Sc2WN4 (Pnma) by r2SCAN+rVV10 → formation energy from the elements -1.5 eV/atom
TiGeF8 (R-3) by r2SCAN meta-GGA → formation energy from the elements -3.1 eV/atom
Zn4Ge5As6Po (F-43m, #216) by r2SCAN meta-GGA → formation energy from the elements -0.1 eV/atom
ScMoO4F (C2/c, #15) by HSE06 hybrid DFT → formation energy from the elements -2.8 eV/atom
GeSb2Se6 (P-1, #2) by r2SCAN+rVV10 → formation energy from the elements -0.2 eV/atom
BiTeF (R3m, #160) by r2SCAN+rVV10 → formation energy from the elements -1.2 eV/atom
Mg2IrO4 (Imma, #74), without spin polarization by r2SCAN meta-GGA → formation energy from the elements -2.0 eV/atom
Ag2HfIrO5 (C2/m, #12) by r2SCAN meta-GGA → formation energy from the elements -1.6 eV/atom
Bi3InTe6 (P21/c, #14), without spin polarization by r2SCAN+rVV10 → formation energy from the elements -0.3 eV/atom
YAlSiTe (P3m1, #156) by r2SCAN+rVV10 → formation energy from the elements -0.8 eV/atom
La3ZrN4 (P63/mmc, #194) by r2SCAN meta-GGA → formation energy from the elements -1.5 eV/atom
TaFe3Ir4Sb4 (P-43m, #215) by r2SCAN meta-GGA → formation energy from the elements -0.2 eV/atom
TiV2N3 (Immm) by r2SCAN meta-GGA → formation energy from the elements -1.5 eV/atom
ordered Cs0.6Li0.4I (Pnma, #62) by r2SCAN meta-GGA → formation energy from the elements -1.6 eV/atom
Pd2HfO5 (P21, #4) by r2SCAN meta-GGA → formation energy from the elements -1.6 eV/atom
Cu2AgP2 (P21/c, #14) by r2SCAN+rVV10 → formation energy from the elements 0.0 eV/atom
RuInAs2 (P21/c, #14) by r2SCAN+rVV10 → formation energy from the elements -0.3 eV/atom
SrGa2GeN4 (Cc) by r2SCAN meta-GGA → formation energy from the elements -0.6 eV/atom
SrTaVO6 (P21/c, #14) by r2SCAN meta-GGA → formation energy from the elements -3.1 eV/atom
InNbF8 (Cmmm, #65) by r2SCAN+rVV10 → formation energy from the elements -3.1 eV/atom
BiSbSe4 (Cm, #8) by r2SCAN+rVV10 → formation energy from the elements -0.3 eV/atom
CaCu3Co2Ge2O12 (Pn-3, #201) by r2SCAN meta-GGA → formation energy from the elements -1.4 eV/atom
MgMoF8 (P-1, #2) by r2SCAN+rVV10 → formation energy from the elements -3.0 eV/atom
La2SiN2S2 (P21) by r2SCAN+rVV10 → formation energy from the elements -1.8 eV/atom
Li2Cu2O3 (I4/mmm, #139) by r2SCAN meta-GGA → formation energy from the elements -1.2 eV/atom
CrGe3 (Pmma, #51), without spin polarization by r2SCAN meta-GGA → formation energy from the elements 0.2 eV/atom
CsRbKAuPb3Sn (Pc, #7) by r2SCAN+rVV10 → formation energy from the elements -0.4 eV/atom
VSi2O6 (C2/c) by HSE06 hybrid DFT → formation energy from the elements -2.7 eV/atom
Ni6Ir (I4/mmm, #139) by r2SCAN meta-GGA → formation energy from the elements 0.0 eV/atom
NbSbSe4 (Cmc21, #36) by r2SCAN+rVV10 → formation energy from the elements -0.6 eV/atom
Ag2ScSbO5 (P3, #143) by r2SCAN+rVV10 → formation energy from the elements -1.8 eV/atom
BaCo2SnN2 (P-1) by r2SCAN meta-GGA → formation energy from the elements -0.3 eV/atom